Simulation summary

We ran r2SCAN on a (01-12)-oriented surface of trigonal strontium zinc niobate (space group P-3m1) and found that its surface energy is 1.02 J/m².
When rhombohedral ordered In1.5Ga0.5O3 (space group R-3) is calculated with r2SCAN, the Debye mean of the sound speeds is 3.57 km/s, the highest sound speed in any direction is 6.70 km/s, the lowest sound speed in any direction is 2.79 km/s, the acoustic impedance of a polycrystal is 43.5 MRayl and the least lattice thermal conductivity at 300 K by Cahill's model is 1.12 W/(m K).
We ran r2SCAN on a He_i center in tetragonal C4 Mo1 Ti4 (space group I4/m) and found that its binding energy of one added He atom is -2.48 eV, its volume that one added He atom takes up is 3.8 Å³ and its change of the cell's net moment with one He atom added is 0.00 μB.
We ran r²SCAN+rVV10 on monoclinic Br1 Pr1 Se1 (space group P21/c) and found that its formation energy is -2.19 eV per atom.